DFT results

DFT (PBEsol) gives alpha-Al2O3 in R-3c (at 7.5 GPa) an enthalpy difference with respect to the C2/m structure of -77.10 meV atom⁻¹. rev-vdW-DF2 gives FeNbS4 in P2/m, monoclinic (P = 3 GPa) a computed bandgap energy of 0.00 eV.